Compound & Space group & Case & Method & Remark & Result & experiment \\
\hline
HfNH & No. 216 & - & PBEsol+U & without LO-TO splitting & highest optical phonon frequency at Γ 1179 cm-1 & - \\
CuHg2GaSe2S2 & P1 & - & PET-OMAD-S (machine-learned potential) & - & polycrystalline shear wave velocity 1.740 km s⁻¹; Debye characteristic temperature from elastic data 204.6 K & - \\
YAgOSe & No. 129 & - & rMS-RPBEl & doubtful: it includes the strain energy of another functional's geometry & ΔH$_f$ -1.9 eV atom⁻¹ & - \\
ordered CdS$_{0.2}$Se$_{0.6}$Te$_{0.2}$ & No. 160 & uniaxially strained by +2.4% along [11$\bar{2}$0], zero transverse strain & HSE06 & - & theoretical bandgap 0.7 eV & - \\
ordered In$_{0.5}$Al$_{0.5}$Se & No. 9 & - & GGA-PBEsol & - & atomic volume 26 Å^3/atom & - \\
A15 Cr$_3$Ge & - & - & r²SCAN & - & unit-cell edge length a 4.547 Å; density ρ 8.078 g/cm^3; mean nearest-neighbor separation 2.340 Å; minimum distance from Cr to its nearest neighbors 2.273 Å; largest Cr–ligand distance in the first coordination shell 2.784 Å & a = 4.623 Å (β-W type), density 7.28 g/cm³ (cubic) \\
NaAlSe$_2$S & No. 8 & - & PET-OMAD-S (machine-learned potential) & - & atomic volume 23 Å^3/atom & - \\
scandium rhodium boride (ScRh$_3$B$_2$) & No. 191 & [0001]–[1$\bar{1}$00] shear strain: +4.5% & HSE06 & without LO-TO splitting & highest optical phonon frequency at Γ 678 cm-1 & - \\
scandium silver selenide (ScAgSe$_2$) & No. 160 & uniaxially strained by +3% along [0001], zero transverse strain & PET-OMat-S+D3(BJ) (machine-learned potential) & - & energy relative to the unstrained structure 7.918 meV atom⁻¹; axial stress under uniaxial loading (tensile positive) 3.583 GPa & - \\
ordered Hg$_{0.25}$Zn$_{0.25}$Cd$_{0.5}$Te & No. 25 & - & GGA-PBEsol & - & electron effective mass 0.03 mₑ & - \\
ordered Ta$_{0.5}$Nb$_{0.5}$W$_4$Mo & No. 2 & - & HSE06 & - & atomic volume 16 Å^3/atom & - \\
ordered Ga$_{0.5}$Al$_{0.5}$N & No. 31 & - & r²SCAN & - & atomic volume 11 Å^3/atom & - \\
Cs3RbPd2Te4 & C2 & at 2 GPa & r²SCAN & - & lowest q = 0 optical phonon frequency ν$_{opt}$ (minus sign if imaginary) 34.48 cm-1 & - \\
magnesium gallium hafnium oxide (MgGa$_2$HfO$_6$) & No. 146 & +1.2% uniaxial strain parallel to [11$\bar{2}$0] & GGA-PBEsol & - & atomic volume 11 Å^3/atom & - \\
Al$_2$TeSe$_4$ & No. 87 & +1% (001) biaxial strain & LDA & - & theoretical minimum direct band gap 1.803 eV & - \\
intermetallic InGa$_2$ & No. 166 & - & OFR2 & - & atomic volume 22 Å^3/atom & - \\
Cd8S6SeTe & R3m & -1% uniaxial strain along [0001] & PET-OMAD-S (machine-learned potential) & - & atomic volume 26 Å^3/atom & - \\
strontium peroxide (SrO$_2$) & No. 33 & - & HSE06 & - & theoretical bandgap 5.5 eV & - \\
gallium vanadate (GaVO$_4$) & No. 141 & at a pressure of 6 GPa & PBE0+SOC & - & theoretical bandgap 4.9 eV & - \\
Pb$_4$SnS$_3$Se$_2$ & No. 44 & - & PET-OMat-S (machine-learned potential) & - & ΔH$_f$ -0.5 eV atom⁻¹ & - \\
Ca2Co2CSi & C2/m & - & PBEsol+DMFT & - & largest lasting magnetic moment of any d shell in the paramagnetic regime 0.056 μB; maximum equal-time d-shell moment 1.365 μB; quasiparticle mass renormalisation 1.204 & - \\
francium cesium bromide (FrCs$_3$Br$_4$) & No. 65 & - & r²SCAN & - & unit-cell edge length a 10.40 Å; lattice parameter b 14.71 Å; length of lattice vector c 5.201 Å; density ρ 3.926 g/cm^3; mean nearest-neighbor separation 3.663 Å; minimum distance from Fr to its nearest neighbors 3.709 Å & - \\
intermetallic V$_6$IrAl & No. 200 & - & r²SCAN & - & EPC constant λ 0.648; 300 K electron mean free path 2.477 nm & - \\
Hg$_3$S$_2$Se & No. 157 & - & r²SCAN & - & ΔH$_f$ -0.2 eV atom⁻¹ & - \\
NiAlGe & F-43m & at 16 GPa & LDA & - & atomic volume 13 Å^3/atom & - \\
sodium indium bismuth iodide (NaIn$_2$BiI$_6$) & No. 146 & - & HSE06 & - & atomic volume 45 Å^3/atom & - \\
MgLa2TlN & P4/mmm & - & GGA-PBEsol & - & DOS near E$_F$ (about ±0.2 eV) 0.366 states/eV per atom; G$_{Hill}$ 44.72 GPa; Hill Young's modulus E$_H$ 111.6 GPa; stiffness matrix element C11 153.8 GPa; stiffness matrix element C12 26.07 GPa; stiffness matrix element C13 53.12 GPa & - \\
In$_2$H$_2$O$_2$SeS & No. 6 & - & GGA-PBEsol & doubtful & average electronic part of the relative permittivity 5.354; n$_∞$ (orientational average) 2.314 & - \\
BaLuAgSe3 & Cmcm & - & HSE06 & - & theoretical bandgap 2.1 eV & - \\
intermetallic Ti$_3$Au$_2$Ga & No. 123 & - & LDA & - & DOS near E$_F$ (about ±0.2 eV) 1.023 states/eV per atom & - \\
GaAlBP$_3$ & No. 156 & - & rSCAN & - & atomic volume 18 Å^3/atom & - \\
barium ruthenium aluminum oxide (Ba$_2$RuAlO$_6$) & No. 225 & [110]–[001] shear strain: +3% & r²SCAN & not the ground state & theoretical bandgap 0.6 eV & - \\